Calculated properties

compound, symmetry, functional, result
HgSiS2F6, P-1, HSEsol, formation energy from the elements -2.1 eV atom⁻¹
FeNbSi, Pnma, r2SCAN, magnetic moment per atom 0.0 μB/atom
Zr3MoN5, C2/m, r2SCAN, D_calc 6.78 g/cc; energy relative to competing phases 52 meV/atom; E_coh 6.66 eV atom⁻¹; total DOS at the Fermi energy 0.15 per eV per atom
Co3AuO6, P2/m, HSE06, formation energy from the elements -0.9 eV atom⁻¹